DFT results

Q: What does r2SCAN give for the recoil ejection of H from the surface of initially bare Ge(100), with buckled dimers (p(2×2)), then modified (added HCl: 1.6 per nm²) (kick along the outward normal to the H atom, which has 1 H-Ge bond to the surface and lies 0.51 Å below the highest atom, 1.28 nm² cell at 0 K) (remark: this method missed its lab check on differences between elements' cohesive energies)?
A: The frozen-atom removal energy (to take neutral H far away with every atom frozen) is 3.15 eV.

Task: estimate the RPBE on r2SCAN geometries result for the recoil ejection of Pt from the surface of bare Pt(110) (kick along the outward normal to the Pt atom, which has 7 Pt-Pt bonds to the surface and is outermost, 0.87 nm² cell at 0 K) (remark: the same calculation in r2SCAN missed its lab check on differences between elements' cohesive energies).
Answer: frozen-atom removal energy (to take neutral Pt far away with every atom frozen) 5.02 eV

Q: What does r2SCAN+rVV10 on r2SCAN geometries give for the recoil ejection of GaCl from the surface of rearranged form of bare β-Ga2O3(010), then modified (O replaced by 2 Cl: 0.7 per nm²) (kick along the outward normal to the group GaCl as a whole with ligands that it shared with its neighbours, which has 3 Ga-O and 1 Cl-Ga bonds to the surface and whose Ga lies 0.93 Å below the highest atom, 1.37 nm² cell at 0 K) (remark: not checked against measurements)?
A: The frozen-atom removal energy (to take neutral GaCl far away with every atom frozen) is 7.96 eV.

Q: What does PBEsol on r2SCAN geometries give for the recoil ejection of Mg from the surface of MgO(100) with each replaced O exchanged for 2 F, 5.7 per nm², starting from the bare surface (kick along the outward normal to the Mg atom, which has 1 Mg-O and 4 Mg-F bonds to the surface and lies 0.16 Å below the highest atom, 1.41 nm² cell at 0 K) (remark: not checked against measurements)?
A: The frozen-atom removal energy (to take neutral Mg far away with every atom frozen) is 11.26 eV.

Q: What does r2SCAN+rVV10 on r2SCAN geometries give for the recoil ejection of Ti from the surface of (100) surface of TiN, bare before 2.8 N per nm² were replaced by O (kick along the outward normal to the Ti atom, which has 3 Ti-N and 2 Ti-O bonds to the surface and lies 0.22 Å below the highest atom, 0.71 nm² cell at 0 K) (remark: not checked against measurements; the free atom's calculated spin isn't the real one's)?
A: The frozen-atom removal energy (to take neutral Ti far away with every atom frozen) is 8.52 eV.

Q: What does RPBE on r2SCAN geometries give for the recoil ejection of RuO from the surface of initially adsorbate-free Ru(0001) slab with O added at an areal density of 1.3 nm⁻² (kick along the outward normal to the group RuO as a whole with ligands that it shared with its neighbours, which has 9 Ru-Ru and 2 O-Ru bonds to the surface and whose Ru lies 1.09 Å below the highest atom, 0.76 nm² cell at 0 K) (remark: the same calculation in r2SCAN missed its lab check on differences between elements' cohesive energies)?
A: The frozen-atom removal energy (to take neutral RuO far away with every atom frozen) is 8.58 eV.

Q: What does r2SCAN give for the recoil ejection of F from the surface of initially adsorbate-free Al(110) slab with F added at an areal density of 2.2 nm⁻² (kick along the outward normal to the F atom, which has 1 F-Al bond to the surface and is outermost, 0.90 nm² cell at 0 K) (remark: this method missed its lab check on differences between elements' cohesive energies)?
A: The frozen-atom removal energy (to take neutral F far away with every atom frozen) is 5.48 eV.

Task: estimate the r2SCAN+rVV10 on r2SCAN geometries result for the recoil ejection of H2O from the surface of originally bare, Si–O–Si-bridged α-quartz SiO2(0001) to which HF has been added at 7.0 per nm² (kick along the outward normal to the group H2O as a whole, which has no covalent bonds to the surface and whose O lies 0.60 Å below the highest atom, 1.44 nm² cell at 0 K) (remark: not checked against measurements).
Answer: frozen-atom removal energy (to take neutral H2O far away with every atom frozen) 0.88 eV

Task: estimate the r2SCAN result for the recoil ejection of Si(NH3) from the surface of β-Si3N4(0001) functionalized with 6.0 NH2 and 6.0 NH per nm² and then modified by adding 0.7 HCl per nm² (kick along the outward normal to the group Si(NH3) as a whole, which has 3 Si-N bonds to the surface and whose Si lies 2.70 Å below the highest atom, 1.50 nm² cell at 0 K) (remark: not checked against measurements).
Answer: frozen-atom removal energy (to take neutral Si(NH3) far away with every atom frozen) 15.79 eV

Task: estimate the r2SCAN+rVV10 on r2SCAN geometries result for the recoil ejection of HfF5 from the surface of reconstructed clean m-HfO2(001) surface, subsequently with O exchanged for 2 F (8.5 per nm²) (kick along the outward normal to the group HfF5 as a whole with ligands that it shared with its neighbours, which has 1 Hf-O, 1 Hf-F and 5 F-Hf bonds to the surface and whose Hf lies 1.57 Å below the highest atom, 1.06 nm² cell at 0 K) (remark: not checked against measurements).
Answer: frozen-atom removal energy (to take neutral HfF5 far away with every atom frozen) 14.75 eV

Q: What does r2SCAN+rVV10 on r2SCAN geometries give for the recoil ejection of Mo from the surface of initially adsorbate-free Mo(100) slab with N added at an areal density of 10.1 nm⁻² (kick along the outward normal to the Mo atom, which has 9 Mo-Mo and 4 Mo-N bonds to the surface and lies 0.25 Å below the highest atom, 0.79 nm² cell at 0 K) (remark: the same calculation in r2SCAN missed its lab check on differences between elements' cohesive energies)?
A: The frozen-atom removal energy (to take neutral Mo far away with every atom frozen) is 8.02 eV.

Task: estimate the HSE06 on r2SCAN geometries result for the recoil ejection of H2O from the surface of HCl-modified a-InGaZnO4 (6.0 HCl per nm² added to the bare surface) (kick along the outward normal to the group H2O as a whole, which has 1 O-Ga bond to the surface and whose O lies 1.87 Å below the highest atom, 1.16 nm² cell at 0 K) (remark: not checked against measurements; a learned potential made the glass).
Answer: frozen-atom removal energy (to take neutral H2O far away with every atom frozen) 2.61 eV

Task: estimate the PBEsol on r2SCAN geometries result for the recoil ejection of SiHCl2 from the surface of Si(110), with one H on each top Si atom, then modified (added HCl: 1.6 per nm²) (kick along the outward normal to the group SiHCl2 as a whole, which has 1 Si-Si bond to the surface and whose Si lies 1.09 Å below the highest atom, 1.25 nm² cell at 0 K) (remark: the same calculation in r2SCAN missed its lab check on differences between elements' cohesive energies).
Answer: frozen-atom removal energy (to take neutral SiHCl2 far away with every atom frozen) 2.92 eV

Task: estimate the RPBE on r2SCAN geometries result for the recoil ejection of W from the surface of initially adsorbate-free W(110) slab with F added at an areal density of 4.7 nm⁻² (kick along the outward normal to the W atom, which has 10 W-W and 1 W-F bonds to the surface and lies 1.59 Å below the highest atom, 0.85 nm² cell at 0 K) (remark: the same calculation in r2SCAN missed its lab check on differences between elements' cohesive energies; the free atom's calculated spin isn't the real one's).
Answer: frozen-atom removal energy (to take neutral W far away with every atom frozen) 8.73 eV

Task: estimate the RPBE on r2SCAN geometries result for the recoil ejection of Ga from the surface of clean (10-10) surface of GaN (kick along the outward normal to the Ga atom, which has 4 Ga-N bonds to the surface and lies 0.82 Å below the highest atom, 0.99 nm² cell at 0 K) (remark: not checked against measurements).
Answer: frozen-atom removal energy (to take neutral Ga far away with every atom frozen) 9.22 eV

Q: What does PBEsol on r2SCAN geometries give for the recoil ejection of SiCl from the surface of Si0.5Ge0.5(100)-(2×1):H, one H per dimer atom, with an Cl areal density of 1.6 nm⁻² replacing H (kick along the outward normal to the group SiCl as a whole, which has 3 Si-Ge bonds to the surface and whose Si lies 1.94 Å below the highest atom, 1.22 nm² cell at 0 K) (remark: not checked against measurements)?
A: The frozen-atom removal energy (to take neutral SiCl far away with every atom frozen) is 5.81 eV.

Q: What does r2SCAN give for the recoil ejection of Si from the surface of 4H-SiC(000-1), with one H on each top C atom (kick along the outward normal to the Si atom, which has 4 Si-C bonds to the surface and lies 1.70 Å below the highest atom, 0.98 nm² cell at 0 K) (remark: not checked against measurements)?
A: The frozen-atom removal energy (to take neutral Si far away with every atom frozen) is 13.21 eV.

Q: What does RPBE on r2SCAN geometries give for the recoil ejection of MoF3S from the surface of fluorine-modified monolayer MoS2 with 2.9 F per nm² (kick along the outward normal to the group MoF3S as a whole, which has 1 Mo-S bond to the surface and whose Mo lies 1.57 Å below the highest atom, 1.40 nm² cell at 0 K) (remark: not checked against measurements)?
A: The frozen-atom removal energy (to take neutral MoF3S far away with every atom frozen) is 1.44 eV.

Task: estimate the HSE06 on r2SCAN geometries result for the recoil ejection of F from the surface of hydroxylated α-Al2O3(0001), with 15.3 bridging OH per nm², then modified (added HF: 0.7 per nm²) (kick along the outward normal to the F atom, which has 2 F-Al bonds to the surface and lies 3.22 Å below the highest atom, 1.37 nm² cell at 0 K) (remark: not checked against measurements).
Answer: frozen-atom removal energy (to take neutral F far away with every atom frozen) 7.45 eV

Task: estimate the PBEsol on r2SCAN geometries result for the recoil ejection of Si from the surface of bare CoSi2(111), ending in a Si-Co-Si trilayer (kick along the outward normal to the Si atom, which has 3 Si-Si and 3 Si-Co bonds to the surface and is outermost, 1.10 nm² cell at 0 K) (remark: not checked against measurements).
Answer: frozen-atom removal energy (to take neutral Si far away with every atom frozen) 6.65 eV

Task: estimate the PBEsol on r2SCAN geometries result for the recoil ejection of Cu from the surface of pristine Cu(100) (kick 50° from the outward normal at a random open azimuth to the Cu atom, which has 8 Cu-Cu bonds to the surface and is outermost, 1.01 nm² cell at 0 K) (remark: the same calculation in r2SCAN missed its lab check on differences between elements' cohesive energies).
Answer: frozen-atom removal energy (to take neutral Cu far away with every atom frozen) 4.76 eV

Q: What does r2SCAN give for the recoil ejection of NH2 from the surface of AlN(0001) with 0.75 ML NH2 and 0.25 ML NH3 on top Al sites (kick along the outward normal to the group NH2 as a whole, which has 1 N-Al bond to the surface and whose N lies 0.57 Å below the highest atom, 1.00 nm² cell at 0 K) (remark: not checked against measurements)?
A: The frozen-atom removal energy (to take neutral NH2 far away with every atom frozen) is 4.54 eV.

Q: What does PBEsol on r2SCAN geometries give for the recoil ejection of N from the surface of initially bare cubic TaN(100), then modified (added O: 5.2 per nm²) (kick along the outward normal to the N atom, which has 3 N-Ta bonds to the surface and lies 0.81 Å below the highest atom, 0.77 nm² cell at 0 K) (remark: not checked against measurements)?
A: The frozen-atom removal energy (to take neutral N far away with every atom frozen) is 8.73 eV.

Q: What does HSE06 on r2SCAN geometries give for the recoil ejection of Sr from the surface of bare tetragonal SrTiO3(001), TiO2-ended (kick along the outward normal to the Sr atom, which has 12 Sr-O bonds to the surface and lies 1.85 Å below the highest atom, 1.21 nm² cell at 0 K) (remark: not checked against measurements)?
A: The frozen-atom removal energy (to take neutral Sr far away with every atom frozen) is 11.51 eV.

Task: estimate the PBEsol on r2SCAN geometries result for the recoil ejection of Zn from the surface of fluorinated wurtzite ZnO(0001), with 5.6 bridging F per nm² (kick along the outward normal to the Zn atom, which has 3 Zn-O and 2 Zn-F bonds to the surface and lies 1.10 Å below the highest atom, 1.08 nm² cell at 0 K) (remark: not checked against measurements).
Answer: frozen-atom removal energy (to take neutral Zn far away with every atom frozen) 7.77 eV

Task: estimate the PBEsol on r2SCAN geometries result for the recoil ejection of TiF from the surface of fluorinated anatase TiO2(001), with 4.7 terminal F per nm² (kick along the outward normal to the group TiF as a whole, which has 4 Ti-O bonds to the surface and whose Ti lies 1.45 Å below the highest atom, 1.28 nm² cell at 0 K) (remark: not checked against measurements).
Answer: frozen-atom removal energy (to take neutral TiF far away with every atom frozen) 16.91 eV